DFT results

cubic Ag2MgY in Fm-3m, no. 225, non-spin-polarized by r2SCAN → cell volume per atom 21.1 Å3/atom
trigonal Eu3(PO4)2 (europium(II) phosphate) in P-3m1, no. 164 by r2SCAN → formation energy from the elements -3.02 eV/atom
ilmenite-type SnTiO3 by r2SCAN → r2SCAN high-frequency relative permittivity 5.72
tetragonal Cs2HBr in P4/mmm, no. 123 by G0W0 with the Bethe-Salpeter equation (from r2SCAN) (remark: estimated for the indirect exciton, with the direct one at 5.03 eV) → calculated optical bandgap at the G0W0/BSE level 4.62 eV
monoclinic V5Li3O8 in P2, no. 3 by r2SCAN+U → formation energy from the elements -2.40 eV/atom
hexagonal BiBaK in P6_3/mmc, no. 194 by PBE → cell volume per atom 41.7 Å3/atom
monoclinic Ag2Cs5F8 in C2/m, no. 12 by PBE → total magnetic moment per atom 0.07 μB per atom
tetragonal PdCs2F4 in P4_2/mnm, no. 136 by r2SCAN+rVV10 → total magnetic moment per atom 0.00 μB per atom
orthorhombic RhHfSi in Pnma, no. 62 by r2SCAN → formation energy from the elements -1.12 eV/atom
cubic TiRu2Si in Fm-3m, no. 225 by r2SCAN → total magnetic moment per atom 0.00 μB per atom
rhombohedral BaCsF3 in R3c, no. 161, element: F, temperature: 600, vacancies: 2 by PET-MAD, by classical dynamics → Ea for F diffusion (2% F-site vacancies, uMLIP-MD) 0.30 eV
trigonal ordered Ga0.5Al0.5N in P3m1, no. 156 by r2SCAN → total magnetic moment per atom 0.00 μB per atom
orthorhombic Pa2SiO7 in I222, no. 23 by HSE06 → calculated bandgap 4.14 eV
tetragonal Ta3I6Br in I4/m, no. 87 by HSE06 → calculated smallest direct band-gap energy Eg,dir 1.42 eV
rhombohedral FeCsSbI7 in R3m, no. 160 by PBE → mass density 4.03 g cm⁻³, energy relative to competing phases 16 meV/atom, crystal binding energy relative to isolated atoms 2.30 eV/atom
Cs3Au3Sb2 in Cccm by r2SCAN → cell volume per atom 40.6 Å3/atom
monoclinic PtPb2I6 in P2_1/c, no. 14 by HSE06 → calculated bandgap 1.90 eV
LiB3O5 in P21 by PBE → mass density 2.95 g cm⁻³, energy relative to competing phases 95 meV/atom, crystal binding energy relative to isolated atoms 6.32 eV/atom [lab value: LiB3O5 (Pna21): density = 2.47 g/cm³ (single crystal)]
tetragonal RhRuBaSb2 in P4/nmm, no. 129 by r2SCAN → largest local moment 0.31 μB, saturation magnetization 0.03 T, magnitude of the spin polarization at the Fermi level 10 %, magnetic energy difference ΔE = E_other − EFM (lowest-energy other order) 1 meV per magnetic atom
LiSrScF6 in P312 by r2SCAN → mass density 3.32 g cm⁻³, energy relative to competing phases 29 meV/atom, crystal binding energy relative to isolated atoms 5.41 eV/atom
GeNb2O6 in C2/c by r2SCAN → total magnetic moment per atom 0.00 μB per atom
cubic VCu4SeCl6 in F-43m, no. 216 by r2SCAN+U → mass density 3.47 g cm⁻³, energy relative to competing phases 45 meV/atom, DOS(EF) 0.21 per eV per atom
rhombohedral Al8Cu9Y2 in R-3m, no. 166 by PBE → bulk modulus B0 108 GPa
monoclinic Ti3N4 (titanium(IV) nitride) in C2/m, no. 12 by a learned potential, on a structure that the potential relaxed and DFT didn't → volume after relaxation with a machine-learning interatomic potential instead of DFT 10.52 Å3/atom, MLFF formation energy E_form of the MLFF-optimised structure without DFT re-optimisation -1.417 eV/atom, MLIP energy above competing phases (MLIP-relaxed structure, no DFT relaxation) 129 meV/atom
trigonal TiSbTe2 in P-3m1, no. 164 by r2SCAN+D4 → cell volume per atom 29.3 Å3/atom
monoclinic Li5AsSe4 in P2_1/m, no. 11 by HSE06 → calculated bandgap 0.74 eV
NaLiBa2H6 in Fm-3m by HSE06 → calculated smallest direct band-gap energy Eg,dir 3.15 eV
cubic TlRuLa3 in Pm-3m, no. 221 by r2SCAN → total magnetic moment per atom 0.00 μB per atom
MgZrF6 in Fm-3m by r2SCAN0 → calculated smallest direct band-gap energy Eg,dir 10.57 eV, mass density 3.05 g cm⁻³, energy relative to competing phases -2 meV/atom
orthorhombic CsEuCl3 (cesium europium chloride) in Pnma, no. 62 by PBE → total magnetic moment per atom 1.40 μB per atom
monoclinic BiPt2Ca2 in C2/c, no. 15 by r2SCAN → total magnetic moment per atom 0.00 μB per atom
NaGeO2F in Pna21 by r2SCAN → total magnetic moment per atom 0.00 μB per atom